Calculated properties

ordered Ga0.5Al0.5P [P-4m2, No. 115], (110) in-plane biaxial strain of -1.6% / r2SCAN meta-GGA / strain normal to the (110) plane 1.458 %